ThNI (space group R-3m, #166) by r²SCAN+rVV10, averaged at 300 K → mean hole effective mass mh* 1.02 mₑ
BaLaFeO4 (space group I4mm, #107) by r²SCAN, averaged at 300 K → mean hole effective mass mh* 0.78 mₑ
ScInS2 (space group P63/mmc, #194) by r²SCAN, averaged at 300 K → mean hole effective mass mh* 0.32 mₑ
β-Si3N4 by a calculation of effective masses (r²SCAN on HSE06's structure, without spin-orbit coupling) → mean hole effective mass mh* 1.09 mₑ, electron density-of-states effective mass 0.76 mₑ, electron effective mass in the lightest direction 0.22 mₑ, heaviest principal electron mass 1.47 mₑ, energy separation to the next conduction band at the CBM 0.26 eV, hole density-of-states effective mass 1.75 mₑ; vs expt.: Si3N4 (amorphous): electron mass 0.5 m_e (film, approximate value)
CsAuO2 (space group Cmcm, #63) by r²SCAN, averaged at 300 K → mean hole effective mass mh* 2.35 mₑ
Hg3In2Se5I2 (space group P1, #1) by r²SCAN+rVV10, averaged at 300 K → mean hole effective mass mh* 0.95 mₑ
CrI3 (space group P63/mcm, #193) by r²SCAN+rVV10, averaged at 300 K → mean hole effective mass mh* 1.21 mₑ
wurtz-stannite AgCd2GaSe4 by r²SCAN+rVV10, averaged at 300 K → mean hole effective mass mh* 0.80 mₑ
RbK2Au3Sb2 (space group R-3m, #166) by r²SCAN+rVV10, averaged at 300 K → mean hole effective mass mh* 0.44 mₑ
Li5TaO5 (space group C2/m, #12) by r²SCAN, averaged at 300 K → mean hole effective mass mh* 2.01 mₑ
Ba2TeO5 (space group P4/mmm, #123) by a calculation of effective masses (r²SCAN on HSE06's structure, without spin-orbit coupling) → mean hole effective mass mh* 2.52 mₑ, electron density-of-states effective mass 0.49 mₑ, electron effective mass in the lightest direction 0.46 mₑ, heaviest principal electron mass 0.56 mₑ, energy separation to the next conduction band at the CBM 1.87 eV, hole density-of-states effective mass 3.28 mₑ
CuCrO2 (space group I41/amd, #141) by r²SCAN+U, averaged at 300 K → mean hole effective mass mh* 5.23 mₑ